Computed values

BaF2 (110)/Cu2HgSiTe4 (110) junction by r2SCAN+rVV10 -> work of separation (WoS) 0.460 J/m^2, shortest distance across the interface 1.99 Å, interfacial dipole -1.56 eV
SrO (100)/cubic PbTiO3 (100) junction by r2SCAN+rVV10 -> work of separation (WoS) 1.14 J/m^2, shortest distance across the interface 1.87 Å, interfacial dipole -2.31 eV
Fm-3m Pt(110) on Fm-3m HgF2(110) by r2SCAN+rVV10 with HSE06 band edges (remark: this method failed a lab check: a barrier's change between two metals on one substrate) -> n-type barrier height 0.0115 eV, p-type barrier height 2.47 eV
P63/mmc AuSn(10-10) on P-6m2 TaN(10-10) by r2SCAN+rVV10 -> work of separation (WoS) 1.01 J/m^2, shortest distance across the interface 2.23 Å, work function difference (AuSn minus TaN) -1.06 eV